reaction of surface-bound Mo(NH)Br₂ with one hydrogen adatom that leaves Mo(NH)Br and HBr adsorbed on the Mo/N-terminated (001) face of beta-phase Mo₂N | r²SCAN+rVV10//rev-vdW-DF2 (remark: the same calculation in rev-vdW-DF2 missed its lab check; close to its periodic image, so may depend on the cell's size; probably too high; no saddle, and the path may rise further) | energy of the proposed path's top above the separately adsorbed reactants 2.33 eV
elementary step *NH₃ + *F → *NH₂ + *HF on the Si-terminated (011) surface of IrSi (b < a < c setting) | RPBE//rev-vdW-DF2 (remark: no saddle was found on the path) | energy of the proposed path's top above the separately adsorbed reactants 1.59 eV